{"compound": "TlSr₂Nb₃O₁₀", "space_group": "P4/mmm", "method": "r2SCANh", "computed minimum direct energy gap [eV]": 3.14, "bandgap calculated with spin–orbit coupling (SOC) [eV]": 2.73, "calculated density [g cm⁻³]": 5.84, "decomposition energy (negative if stable) [meV per atom]": 10}